First-principles data

crystal  space group  system  method  remark  result
ScAl4N5  I-4m2  -  DFT-HSE06  -  electron effective mass 0.46 m_e
HfZrTi2As2  I4mm  at 5 GPa  MACE-MPA-0 (machine-learned potential)  -  volume 16.8 Å³/atom
Ta3Mo5  Amm2, orthorhombic  -  AM05  -  formation energy -0.12 eV/atom
TeS2  C2, monoclinic  -  PBEsol on HSE06 bands with spin–orbit coupling  doubtful: it relaxed to a cell whose proportions differ from the given one's by over 8%  electron mobility at 300 K (mean over directions) 19.78 cm²/(V s); hole mobility at 300 K (mean over directions) 51.72 cm²/(V s)